First-principles data

PBEsol gives Tc2TiSb [Fm-3m] a bulk modulus of 232 GPa.

r²SCAN+U predicts that Ni16TiSi15O48 [P1] has a bulk modulus of 124 GPa.

r2SCAN predicts that Cu2CaSiSe2S2 [C2] has a bulk modulus of 60 GPa.

r2SCAN gives AlNiEr [P-62m] a bulk modulus of 105 GPa.

r²SCAN+rVV10 gives LiBC4N4 [P-43m] a bulk modulus of 32 GPa.

r2SCAN predicts that high-barium disilicate has a bulk modulus of 56 GPa.

PBEsol gives SrPd [Cmcm] a bulk modulus of 44 GPa.

r2SCAN predicts that Al2Nb3TiC2 [P3m1] has a bulk modulus of 176 GPa.

r2SCAN gives K3BrCl2 [P-3m1] a bulk modulus of 18 GPa.

r2SCAN gives Zr3SiO [Cmcm] a bulk modulus of 162 GPa.

Measurements on ThSe (Fm-3m) find a bulk modulus of 125 GPa. r2SCAN gives rock salt thorium monoselenide a bulk modulus of 107 GPa.

r2SCAN predicts that OsMoTa2 [Fm-3m] has a bulk modulus of 279 GPa.

r²SCAN+rVV10 predicts that TiLa3O [Pm-3m] has a bulk modulus of 62 GPa.

r²SCAN+rVV10 gives ordered CdSe0.75S0.25 [Pmn2_1] a bulk modulus of 56 GPa.

r²SCAN+rVV10 predicts that CuPrGe2 [Cmcm] has a bulk modulus of 96 GPa.

r²SCAN+rVV10 predicts that Sr3BiBr3 [Pm-3m] has a bulk modulus of 29 GPa.

r2SCAN gives Sn18AlZr30Si5 [R-3m] a bulk modulus of 116 GPa.

r²SCAN+rVV10 predicts that Bi16Al31IrSb16 [C2] has a bulk modulus of 52 GPa.

r2SCAN gives ordered Sc0.25Al0.75N [Amm2] a bulk modulus of 188 GPa.

r2SCAN gives Ta2Nd2O7Cl2 [C2/m] a bulk modulus of 141 GPa.

r²SCAN+rVV10 predicts that Bi2Mg2Ba [P-3m1] has a bulk modulus of 37 GPa.

r2SCAN predicts that Mn2Ti Laves phase has a bulk modulus of 87 GPa.

r²SCAN+U predicts that Mn21O40 [P1] has a bulk modulus of 115 GPa.

r2SCAN gives Zn2Pt2Ba3As4 [P-3m1] a bulk modulus of 68 GPa.